When the initial uptake of HfCl4 after the inhibitor butanal (100 Pa; a full layer wherever it stays) on bare Co(0001) surface relative to amorphous SiO2 with 4.1 OH nm⁻² (P_prec = 10 Pa) is calculated with transition-state theory on rev-vdW-DF2//r2SCAN+rVV10 (no better than guessing on published processes) (remark: this method missed its lab check on sticking probabilities; first steps on ideal surfaces, not a film's selectivity; one patch of a glass that a learned potential made; the limits are for a further step that takes 1 s or no time; the slab has a lower form; this approach missed its lab check on selectivity; uptake on Co(0001) is rough), the lower limit of the common logarithm of the Co(0001)-to-SiO2 uptake-rate ratio at 150 °C is -42.1, the lower limit of the common logarithm of the Co(0001)-to-SiO2 uptake-rate ratio at 250 °C is -37.0, the lower limit of the common logarithm of the Co(0001)-to-SiO2 uptake-rate ratio at 350 °C is -33.3, the upper bound of log_10(r_Co(0001)/r_SiO2), r = uptake rate, at 150 °C is -37.6, the upper bound of log_10(r_Co(0001)/r_SiO2), r = uptake rate, at 250 °C is -30.9 and the upper bound of log_10(r_Co(0001)/r_SiO2), r = uptake rate, at 350 °C is -26.0.